Computed values

AsS₄Th₆ in C2/m
functional: r²SCAN
magnetic moment: 0.00 μB per atom

BeGe₄Ni₁₁ in I4₁/amd
functional: r²SCAN
magnetic moment: 0.00 μB per atom

Al₃Ca₂MgPSi₃ in Pm
functional: r²SCAN
magnetic moment: 0.00 μB per atom

B₃N₂Ti₅Zn in Cmcm
functional: PBEsol
magnetic moment: 0.00 μB per atom

Ag₂Cd₂Hg in I4/mmm
functional: r2SCAN+rVV10
magnetic moment: 0.00 μB per atom

TlBaLaSc2Se2S4 in Cc
functional: r²SCAN
magnetic moment: 0.00 μB per atom

C₃Cl₂Hf₂Sc₂ in P3̄m1
functional: r²SCAN
magnetic moment: 0.00 μB per atom

Ca₃Cl₈Sr in Pm3̄m
functional: r²SCAN
magnetic moment: 0.00 μB per atom

CuLi₂S₂Se₂V in P2
functional: r²SCAN
magnetic moment: 0.00 μB per atom

BrGaIMgTe in R3m
functional: r2SCAN+rVV10
magnetic moment: 0.00 μB per atom

MoZr₅ in C2/m
functional: r²SCAN
magnetic moment: 0.00 μB per atom

Bi₃Li₄ in I4/mmm
functional: vdW-DF3-opt2
magnetic moment: 0.00 μB per atom

YTe3 in I41/amd
functional: r2SCAN+rVV10
magnetic moment: 0.00 μB per atom

CdMo3Se4 in P-1
functional: r²SCAN
magnetic moment: 0.00 μB per atom

MgHgS2 in R-3m
functional: HSE06
magnetic moment: 0.00 μB per atom

zinc metatitanate in P2₁/c
functional: r2SCANh
magnetic moment: 0.00 μB per atom

B₂GeO₅ in P1
functional: HSE06
magnetic moment: 0.00 μB per atom

AsAuBa₂ in R3̄m
functional: r2SCAN+rVV10
magnetic moment: 0.00 μB per atom

Ba₂GaNbO₆ in Fm3̄m
functional: r²SCAN
magnetic moment: 0.00 μB per atom

CaH₄Y in P4/mmm
functional: r²SCAN
magnetic moment: 0.00 μB per atom

TlYSiO4 in Pnma
functional: r²SCAN
magnetic moment: 0.00 μB per atom

BiCs₂O₆V in P2₁/m
functional: r²SCAN
magnetic moment: 0.00 μB per atom

C₁₀MgSi₁₀ in P3m1
functional: PBEsol
magnetic moment: 0.00 μB per atom

güggenite (Cu₂MgO₃)
functional: r2SCAN+U
magnetic moment: 0.00 μB per atom